Calculated properties

Cr4 Fe8 Y1 in I4/mmm
functional: PBE
total magnetic moment per atom: 0.80 Bohr magnetons per atom

Se4 V1 W1 in P-6m2
functional: PBE+D3(BJ)
total magnetic moment per atom: 0.14 Bohr magnetons per atom

rutile VO2
functional: LDA (VWN)
total magnetic moment per atom: 0.32 Bohr magnetons per atom

Co3 Ge1 Si2 Ti3 in P-62m, under uniaxial strain of +2% in the [1-100] direction
functional: SCAN
total magnetic moment per atom: 0.17 Bohr magnetons per atom

Ba1 Cd1 Ni4 O8 in Imm2
functional: r²SCAN
total magnetic moment per atom: 0.00 Bohr magnetons per atom

C1 Cr2 Hf1 N2 in I4/mmm
functional: PBE
remark: not the ground state
total magnetic moment per atom: 0.83 Bohr magnetons per atom

AsVSe2Te2 in P2/m, on the lattice of SbVSe2Te2
functional: PBE+D3(BJ)
total magnetic moment per atom: 0.00 Bohr magnetons per atom

TaMnRuAl in F-43m, -1% biaxial strain in the (001) plane
functional: vdW-DF-cx
total magnetic moment per atom: 0.23 Bohr magnetons per atom

Li2 Mg1 Mn1 Pd4 in R-3m, biaxially strained by -3.6% in the (0001) plane
functional: PBEsol
total magnetic moment per atom: 0.55 Bohr magnetons per atom

O2 Pb1 Se1 V1 in P4/mmm, constrained to the PbZrO2Se lattice
functional: PBEsol
total magnetic moment per atom: 0.20 Bohr magnetons per atom

spinel CuFeCr4S8
functional: vdW-DF-cx
remark: not the ground state
total magnetic moment per atom: 1.06 Bohr magnetons per atom
measured: Fe0.5Cu0.5Cr2S4 (alloy, cation-ordered spinel, F-43m): saturation moment per atom 0.247 μB (298 K, room temperature, not low-temperature saturation, vibrating sample magnetometer)

CrVO4 in P-421m, -1.2% biaxial strain in the (100) plane
functional: PBEsol+U
total magnetic moment per atom: 0.50 Bohr magnetons per atom

CaMnSi in P4/nmm
functional: revPBE
total magnetic moment per atom: 0.72 Bohr magnetons per atom

Heusler Co2MnSb in Fm-3m
functional: PBE
total magnetic moment per atom: 1.49 Bohr magnetons per atom

Mn3 O6 Pd1 Rb2 in R3m
functional: r²SCAN
total magnetic moment per atom: 0.90 Bohr magnetons per atom

C2 Fe3 Ta6 V3 in Imm2
functional: PBE
total magnetic moment per atom: 0.20 Bohr magnetons per atom